When cubic WMgRa2O6 (Fm-3m) is calculated with r2SCAN, the volume is 14.0 Å³ per atom.